[PBEsol on HSE06+D3(BJ) geometries] amorphous Al2O3 film on SnO(001), mean line of the regular Sn atoms inside the SnO in a stack (remark: one small model of the interface): site-to-site standard deviation of the initial-state Sn 3d binding energy shift = 0.06 eV